[AM05] Bi1 In3 Te2 (I4/mmm): formation energy = -0.18 eV per atom
[r2SCAN] Ag8Ni (I4/mmm): formation energy = 0.10 eV per atom
[PET-OMat-S (machine-learned potential)] MnCo2Al2Ga2 (F222): formation energy = -0.34 eV per atom
[r2SCAN+D3(BJ)] ordered GaSe0.5S0.5 (P21/m): formation energy = -0.74 eV per atom